Computed values

Al1 Hf2 Mn8 Nb1 (P3m1) by BEEF-vdW -> DOS within ~0.4 eV of E$_{F}$ 1.224 states/eV per atom, spin polarization ratio near the Fermi energy 5.22 %, maximum site-projected spin moment 0.936 μ_B
Ba8 Pt5 (Amm2), neutral Ba vacancy (9-fold site), 26 atoms per supercell by MS1 -> DOS within ~0.4 eV of E$_{F}$ 0.597 states/eV per atom
Ag3 In9 Ni2 Pd1 (P3m1) by PBEsol -> DOS within ~0.4 eV of E$_{F}$ 0.308 states/eV per atom
L12 NbRh$_{3}$ by TM -> DOS within ~0.4 eV of E$_{F}$ 0.602 states/eV per atom
Ir1 Rh3 (Pm$\bar{3}$m), Au replacing Rh, 1 out of 24 by HISS -> DOS within ~0.4 eV of E$_{F}$ 0.748 states/eV per atom
N5 O2 Zr5 (C2/m), neutral Zr vacancy (next to 4 N and 2 O), 36 atoms per supercell by MGGAC (remark: doubtful: the average over energy may be far from the value at the Fermi level itself, and can even change the other way) -> DOS within ~0.4 eV of E$_{F}$ 0.142 states/eV per atom
Ge1 Pd1 Pt2 (Fmmm) by r²SCAN+D3(BJ)+SOC -> DOS within ~0.4 eV of E$_{F}$ 0.339 states/eV per atom
CsCl-type CoGa, Ca replacing Ga, doped with 6.25% calcium by HSE06 -> DOS within ~0.4 eV of E$_{F}$ 0.267 states/eV per atom
Ag1 Au3 (I4/mmm), Li replacing Au (site 1 of 2), 1 out of 24 by PBEsol -> DOS within ~0.4 eV of E$_{F}$ 0.282 states/eV per atom
La6CN2O3 (C2/m), neutral La vacancy (next to 2 C, 1 N and 3 O), 36-atom cell by r²SCAN+D3(BJ) -> DOS within ~0.4 eV of E$_{F}$ 0.204 states/eV per atom
Cr1 Fe2 Mo3 (Amm2) by PBEsol -> DOS within ~0.4 eV of E$_{F}$ 0.818 states/eV per atom, spin polarization ratio near the Fermi energy -2.72 %, maximum site-projected spin moment 2.228 μ_B
Pd1 Sn2 (Fm$\bar{3}$m), neutral Pd vacancy, 24 atoms per supercell by r2SCAN (remark: doubtful) -> DOS within ~0.4 eV of E$_{F}$ 0.357 states/eV per atom
L12 TiPt$_{3}$ by rev-vdW-DF2 -> DOS within ~0.4 eV of E$_{F}$ 0.791 states/eV per atom
TiVNi2Ge4 (I4/mmm) by N12 -> DOS within ~0.4 eV of E$_{F}$ 0.720 states/eV per atom
C2 Mo3 N2 Ti1 (P$\bar{6}$m2), neutral Mo vacancy (next to 3 C and 3 N), 32 atoms per supercell by rSCAN -> DOS within ~0.4 eV of E$_{F}$ 0.391 states/eV per atom
Mg1 Sn2 (R32), Zn replacing Mg, 1 out of 8 by PBEsol (remark: doubtful) -> DOS within ~0.4 eV of E$_{F}$ 0.435 states/eV per atom
Cu2NiPd4 (C2/m) by PBEsol -> DOS within ~0.4 eV of E$_{F}$ 1.196 states/eV per atom, spin polarization ratio near the Fermi energy -26.44 %, maximum site-projected spin moment 0.672 μ_B, E$_{mix}$ (ref. Cu$_{2}$Pd$_{5}$ and Cu$_{2}$Ni$_{5}$, both C2/m) 10.61 meV per atom
Ba2Pd6BAs (C2/m), neutral Pd vacancy, 30-atom cell by r2SCAN -> DOS within ~0.4 eV of E$_{F}$ 0.461 states/eV per atom
Ce1 Mn1 Ni4 (F$\bar{4}$3m), Sm replacing Ce, 1 out of 4 by TASK -> DOS within ~0.4 eV of E$_{F}$ 0.888 states/eV per atom, maximum site-projected spin moment 5.249 μ_B
Cr2 Mn1 Ti1 (F$\bar{4}$3m) by HSE06 -> DOS within ~0.4 eV of E$_{F}$ 0.628 states/eV per atom
As2 Nb1 Si2 Zr1 (P4mm), Hf replacing Zr, 1 out of 4 by HSEsol -> DOS within ~0.4 eV of E$_{F}$ 0.214 states/eV per atom
Ca1 Ga1 Zn3 (I4mm), Li replacing Ga, 1 out of 5 by r²SCAN+D3(BJ)-ATM+SOC -> DOS within ~0.4 eV of E$_{F}$ 0.406 states/eV per atom
Au2 La3 Mg3 Pd1 (P31m) by PBEsol -> DOS within ~0.4 eV of E$_{F}$ 0.848 states/eV per atom
Co1 Fe1 Mn1 V1 (F$\bar{4}$3m), Mg replacing Mn, 1 out of 8 by PBEsol (remark: doubtful) -> DOS within ~0.4 eV of E$_{F}$ 0.775 states/eV per atom, spin polarization ratio near the Fermi energy -17.43 %, cell spin magnetic moment 34.07 μ_B, maximum site-projected spin moment 2.232 μ_B
δ-Cr, substitutional Mn (14-fold site), 1 out of 32 by PBEsol -> DOS within ~0.4 eV of E$_{F}$ 0.862 states/eV per atom
ordered Hf$_{2}$In$_{0.5}$Ga$_{0.5}$ (P4/mcc), neutral Hf vacancy, 24 atoms per supercell by PBEsol -> DOS within ~0.4 eV of E$_{F}$ 0.918 states/eV per atom
Al2 Nb1 W12 (I4/m) by r²SCAN+SOC -> DOS within ~0.4 eV of E$_{F}$ 0.457 states/eV per atom, E$_{mix}$ (ref. AlW$_{4}$ and NbW$_{4}$, both I4/m) 13.87 meV per atom
YBiS (P4/nmm) by LDA (remark: doubtful) -> DOS within ~0.4 eV of E$_{F}$ 0.148 states/eV per atom
Hf3 P1 Te3 (P2$_{1}$/m), Se replacing Te (4-fold site), 1 out of 12 by HSE06 -> DOS within ~0.4 eV of E$_{F}$ 0.283 states/eV per atom
Be1 Ni2 Si1 (P4/mmm), neutral antisite Ni on the Si sublattice, 32 atoms per supercell by r2SCAN -> DOS within ~0.4 eV of E$_{F}$ 0.474 states/eV per atom
Mn1 Pt8 (I4/mmm), neutral Pt vacancy (next to 2 Mn and 10 Pt), 27 atoms per supercell by PBEsol -> DOS within ~0.4 eV of E$_{F}$ 1.117 states/eV per atom, spin polarization ratio near the Fermi energy 25.25 %, cell spin magnetic moment 11.66 μ_B, maximum site-projected spin moment 3.617 μ_B
C1 Si5 (P2/m) by r²SCAN+SOC -> DOS within ~0.4 eV of E$_{F}$ 0.084 states/eV per atom